DFT results

Calculations on CaGeSeO6 (P-31c, No. 163) with r2SCAN yield a root-mean-square displacement of Ca along one axis at 298 K of 0.080 Å, a root-mean-square displacement of Ge along one axis at 298 K of 0.063 Å, a root-mean-square displacement of Se along one axis at 298 K of 0.059 Å and a root-mean-square displacement of O along one axis at 298 K of 0.076 Å.
With r2SCAN+U+rVV10, we obtain for Cs3MnI5 (I4/mcm, No. 140) a root-mean-square displacement of Cs along one axis at 298 K of 0.191 Å, a root-mean-square displacement of Mn along one axis at 298 K of 0.173 Å and a root-mean-square displacement of I along one axis at 298 K of 0.197 Å.
With r2SCAN, we obtain for HgAs2O6 (P-31m, No. 162) a root-mean-square displacement of Hg along one axis at 298 K of 0.088 Å, a root-mean-square displacement of As along one axis at 298 K of 0.067 Å and a root-mean-square displacement of O along one axis at 298 K of 0.081 Å.
Calculations on Ga4Sb3As (P-43m, No. 215) with r2SCAN+rVV10 yield a root-mean-square displacement of Ga along one axis at 298 K of 0.103 Å, a root-mean-square displacement of Sb along one axis at 298 K of 0.095 Å and a root-mean-square displacement of As along one axis at 298 K of 0.093 Å.
Calculations on WCl4 (P-1, No. 2) with r2SCAN+U+rVV10 yield a root-mean-square displacement of W along one axis at 298 K of 0.120 Å and a root-mean-square displacement of Cl along one axis at 298 K of 0.147 Å.
With r2SCAN+rVV10, we obtain for AgAl5Se8 (P-42m, No. 111) a root-mean-square displacement of Ag along one axis at 298 K of 0.161 Å, a root-mean-square displacement of Al along one axis at 298 K of 0.104 Å and a root-mean-square displacement of Se along one axis at 298 K of 0.107 Å.
With r2SCAN, we obtain for Pd7Ga3 (C2/m, No. 12) a root-mean-square displacement of Pd along one axis at 298 K of 0.084 Å and a root-mean-square displacement of Ga along one axis at 298 K of 0.094 Å.
Calculations on ScVO4 (Cmcm, No. 63) with r2SCAN yield a root-mean-square displacement of Sc along one axis at 298 K of 0.079 Å, a root-mean-square displacement of V along one axis at 298 K of 0.071 Å and a root-mean-square displacement of O along one axis at 298 K of 0.092 Å.
With r2SCAN, we obtain for BaGa2O4 (Cmc21) a root-mean-square displacement of Ba along one axis at 298 K of 0.091 Å, a root-mean-square displacement of Ga along one axis at 298 K of 0.078 Å and a root-mean-square displacement of O along one axis at 298 K of 0.104 Å.
With r2SCAN, we obtain for LaFe2P2 (I4/mmm, No. 139) a root-mean-square displacement of La along one axis at 298 K of 0.080 Å, a root-mean-square displacement of Fe along one axis at 298 K of 0.078 Å and a root-mean-square displacement of P along one axis at 298 K of 0.081 Å.
Calculations on NiB (Cmcm) with r2SCAN yield a root-mean-square displacement of Ni along one axis at 298 K of 0.064 Å and a root-mean-square displacement of B along one axis at 298 K of 0.067 Å.
Calculations on Bi2In4S9 (P-3c1) with r2SCAN yield a root-mean-square displacement of Bi along one axis at 298 K of 0.107 Å, a root-mean-square displacement of In along one axis at 298 K of 0.108 Å and a root-mean-square displacement of S along one axis at 298 K of 0.105 Å.